Simulation summary

Q: What does PBEsol give for a (010) slab of monoclinic HfCoNiSi2 (C2/m, monoclinic) (3.7 Å thick film)?
A: The work function is 4.64 eV.

Q: What does r2SCAN+rVV10 give for B_i⁰ in alpha-Ti (P63/mmc, hexagonal) (36 atoms per supercell)?
A: The DOS within ~0.4 eV of E_F is 1.022 states/eV per atom.

Task: estimate the r2SCAN result for a (110) slab of tetragonal Zn2SO (P4/mmm, tetragonal) (9.5 Å thick film) (remark: doubtful: it includes the strain energy of another functional's geometry).
Answer: surface formation energy -0.11 J/m2

Task: estimate the r2SCAN result for orthorhombic Ti2GaAl (Pmmm, orthorhombic).
Answer: DOS within ~0.2 eV of E_F 0.736 states/eV per atom and avg. Fermi velocity v_F 3.577 10⁵ m/s

Task: estimate the r2SCAN+D3(BJ)-ATM result for Vac_Zr⁰ (site 3 of 4) in trigonal ZrSnC2 (P3m1, trigonal) (48 atoms per supercell) (remark: doubtful: the moment doesn't fit the electron count, so bands are partly filled on this k-mesh).
Answer: calculated widest band gap in the vicinity of the Fermi level 0.595 eV and calculated energy gap between occupied and unoccupied states 0.000 eV

Task: estimate the PBE+D3 result for Ag_Au (site 1 of 3) in monoclinic Au5CuSn6 (C2/m, monoclinic) (substitution level 1/15).
Answer: DOS within ~0.4 eV of E_F 0.388 states/eV per atom

Task: estimate the PBEsol result for a (11-20) slab of trigonal Co2Pd (P-3m1, trigonal) (3.8 Å thick film).
Answer: net magnetization 1.35 μB/atom

Q: What does PET-OMAD-S (machine-learned potential) give for orthorhombic Cd2ZnSTe2 (Imm2, orthorhombic)?
A: The cell volume per atom is 28.7 A^3/atom.

Task: estimate the MS2 result for O_F in cubic Ca3PbF8 (Pm-3m, cubic) (substitution level 1/16) (remark: doubtful: it includes the strain energy of another functional's geometry).
Answer: substitution energy 3.11 eV

Task: estimate the PBEsol result for a (010) slab of orthorhombic FeCoNi (Imm2, orthorhombic) (3.5 Å thick film).
Answer: average nearest-neighbor distance 2.381 Å, geometric slab thickness excluding atomic radii 1.672 Å and minimum interatomic distance 2.377 Å

Q: What does HSE06+D3(BJ) give for the (010) surface of In2GaAs2Sb (Imm2) (19.3 Å film)?
A: The calculated band-gap energy is 0.96 eV.

Task: estimate the PBE result for the (0001) surface of Ag (R-3m) (4.9 Å film).
Answer: surface formation energy 0.72 J/m2
Experiment gives Ag (Fm-3m) a mean surface energy of 1.14 J/m² (crystal-vapour).

Q: What does PBEsol give for tetragonal MnSn2 (I4/mcm, tetragonal)?
A: The DOS within ~0.2 eV of E_F is 0.532 states/eV per atom, the spin polarization near the Fermi level is -32.88 % and the maximum spin magnetic moment on a single atom is 2.148 μ_B.
Experimentally, it has an ordered moment of 2.3 μB (tetragonal, for Mn, neutron diffraction).

Q: What does PET-MAD-S 1.6 (machine-learned potential) give for a (100) slab of orthorhombic MgPb (Pmma, orthorhombic) (8.0 Å thick film) (remark: doubtful)?
A: The surface formation energy is 0.37 J/m2.

Q: What does PBEsol give for a (100) slab of orthorhombic InGaN2 (Pmn21, orthorhombic) (5.1 Å thick film)?
A: The electron affinity χ is 4.83 eV.

Task: estimate the PBEsol result for YInSi2O7 (C2) (remark: doubtful: it includes the strain energy of another functional's geometry).
Answer: formation energy referenced to the C2/m phases of In2Si2O7 and Y2Si2O7 3.200 meV/atom

Task: estimate the PBEsol result for Sb_Co in trigonal CoSe (P-3m1, trigonal) (substitution level 1/18).
Answer: unit-cell edge length a 3.628 Å, unit cell dimension c 5.122 Å, avg. dopant–NN distance (8 neighbors) 2.657 Å and per-atom volume change ΔV/V_0 4.863 %

Q: What does vdW-DF-cx give for orthorhombic HfTiZr2O8 (C222, orthorhombic) (remark: doubtful: the cell and its end members may not have kept one structure)?
A: The formation energy referenced to the I-4m2 phases of HfZrO4 and TiZrO4 is 4.094 meV/atom.

Q: What does RPBE give for Al6As5P (P31m) (remark: doubtful: it includes the strain energy of another functional's geometry)?
A: The formation energy referenced to the P63mc phases of AlP and AlAs is 2.599 meV/atom.

Q: What does PBEsol give for a neutral Te vacancy (next to 2 Al and 2 Cd) in AgCd2AlTe4 (Pmm2) (32-atom cell) (remark: doubtful: the average over energy may be far from the value at the Fermi level itself, and can even change the other way)?
A: The DOS within ~0.4 eV of E_F is 0.063 states/eV per atom.

Q: What does PBE give for monoclinic HfTi4N5 (C2/m, monoclinic)?
A: The unit-cell edge length a is 10.13 Å, the b-axis lattice constant is 3.054 Å and the unit cell dimension c is 7.481 Å.

Q: What does PBEsol give for Li4PCl (R-3m)?
A: The unit-cell edge length a is 4.206 Å, the unit cell dimension c is 21.16 Å, the calculated density is 1.447 g/cm³, the average nearest-neighbor distance is 2.445 Å and the minimum interatomic distance is 2.348 Å.

Q: What does PBE give for the (110) surface of In2Si2O7 (C2/m) (15.7 Å film)?
A: The average nearest-neighbor distance is 1.735 Å, the geometric slab thickness excluding atomic radii is 14.87 Å and the minimum interatomic distance is 1.623 Å.

Task: estimate the rev-vdW-DF2 result for tetragonal ZnSnSb2 (I-42d, tetragonal).
Answer: calculated band-gap energy 0.00 eV
In experiments on it, the band gap is 0.4 eV (chalcopyrite, 298 K).

Task: estimate the EAM (force field) result for a (110) slab of tetragonal CoNi4Al5 (P4/m, tetragonal) (18.3 Å thick film).
Answer: surface formation energy 2.49 J/m2

Task: estimate the PBE result for Ge_Sb (next to 6 Sb) in rhombohedral BiSb3 (R3m, rhombohedral) (substitution level 1/21) (remark: doubtful: it includes the strain energy of another functional's geometry).
Answer: substitution energy 0.26 eV

Task: estimate the rev-vdW-DF2 result for a sheet of orthorhombic WMoO6 (Pmn21, orthorhombic) (2 ML).
Answer: harmonic average of the effective mass of holes over crystal directions 1.211 m0

Q: What does PBE give for a (11-20) slab of hexagonal WMo3N4 (P-6m2, hexagonal) (7.1 Å thick film)?
A: The DOS within ~0.2 eV of E_F is 0.587 states/eV per atom.

Q: What does MACE-MPA-0 (machine-learned potential) give for a (010) slab of monoclinic Ag2Ni3Sn2 (Cm, monoclinic) (8.0 Å thick film)?
A: The surface formation energy is 0.93 J/m2.

Task: estimate the LDA result for a (0001) slab of trigonal MnCo2 (P-3m1, trigonal) (11.9 Å thick film) (remark: doubtful: it includes the strain energy of another functional's geometry).
Answer: surface formation energy 2.75 J/m2

Task: estimate the PBE+D3(BJ) result for P_Se (site 1 of 3) in trigonal Hf2SnSe6 (P-3m1, trigonal) (substitution level 1/24) (remark: doubtful).
Answer: net spin magnetisation per cell 0.315 μ_B and maximum spin magnetic moment on a single atom 0.035 μ_B

Task: estimate the LDA result for tetragonal Ba2HfNbO6 (P4/mmm, tetragonal).
Answer: DOS within ~0.4 eV of E_F 0.199 states/eV per atom